With rev-vdW-DF2, we obtain for the dissociation of adsorbed AlH3F into adsorbed AlH2F and H on the Al/Ir-terminated IrAl(110) surface (remark: the barrier may be too low, as DFT didn't follow the whole path) a Al-H distance in the transition state (breaking bond) of 2.88 Å, a magnitude of the transition state's imaginary frequency (rigid slab) of 262 cm-1, a net Bader charge on the adsorbate in the transition state of 0.11 e and a zero-point correction to the forward barrier of -0.08 eV. Calculations on the elementary step AlH3Cl* + Rh(CO)2* → RhH(CO)2* + AlH2Cl* on Al/Rh-terminated RhAl(110) with rev-vdW-DF2 (remark: the saddle has no imaginary mode on a rigid slab) yield a Al-H distance in the transition state (breaking bond) of 3.15 Å, a H-Rh distance in the transition state (forming bond) of 1.67 Å, a net Bader charge on the adsorbate in the transition state of -0.78 e and a zero-point correction to the forward barrier of -0.02 eV. Calculations on AlH2(CH3)_ads → AlH(CH3)_ads + H_ads on aluminum-terminated RuAl(100) with rev-vdW-DF2 (remark: the saddle has no imaginary mode on a rigid slab) yield a Al-H distance in the transition state (breaking bond) of 3.57 Å, a net Bader charge on the adsorbate in the transition state of -0.51 e and a zero-point correction to the forward barrier of -0.08 eV. With rev-vdW-DF2, we obtain for the elementary step AlH(N(CH3)3)* → Al(N(CH3)3)* + H* over Mo(110) a Al-H distance in the transition state (breaking bond) of 1.93 Å, a magnitude of the transition state's imaginary frequency (rigid slab) of 229 cm-1, a net Bader charge on the adsorbate in the transition state of 0.48 e and a zero-point correction to the forward barrier of -0.05 eV.